DFT results

Calculations on the (110) surface of AgCu2 (space group I4/mmm) (9.6 Å film) with r²SCAN yield a work function φ of 4.33 eV.

Calculations on a Se_Te center (next to 1 Pt and 2 Sn) in SnPtS2Te2 (space group Pm) (12.5% Se) with rVV10 (remark: doubtful: it relaxed to a cell whose proportions differ from the given one's by over 8%) yield a density of states within about 0.4 eV of the Fermi energy of 0.254 states/eV per atom.

With HSE, we obtain for a v_O[0] center (site 4 of 4) in NaMnO4 (space group P2_1/c) (24-atom cell, from the pure elements) a formation enthalpy of 0.01 eV.

Measurements on Si0.5Ge0.5 (alloy, amorphous) find an optical gap of 1.43 eV (film, hydrogenated a-Si,Ge:H, about 50 at.% Ge, magnetron sputtered, Tauc plot). With mBJ, we obtain for zincblende SiGe (space group F-43m) a calculated widest band gap in the vicinity of the Fermi level of 1.191 eV and a calculated energy separation between the highest filled and lowest empty states of 1.191 eV.

With GGA-PBEsol, we obtain for Cu8Au (space group Immm) a density of states within about 0.4 eV of the Fermi energy of 0.292 states/eV per atom.

Calculations on a neutral Te vacancy (site 3 of 4) in Mo2VReTe8 (space group Imm2) (24-atom cell, from the pure elements) with rVV10 yield a formation enthalpy of 2.69 eV.

Calculations on the (100) surface of Mn2Fe5Al (space group I4/mmm) (3.9 Å film) with GGA-PBEsol (remark: doubtful) yield an average nearest-neighbor distance of 2.345 angstrom, a film thickness measured between the outermost atomic centers of 2.523 angstrom and a smallest interatomic separation of 2.298 angstrom.

With HSE03+SOC, we obtain for a (10-10) slab of Nb2Co3Sn (about 9 Å thick (on the ordered crystal's own axes)) a density of states within about 0.2 eV of the Fermi energy of 0.667 states/eV per atom.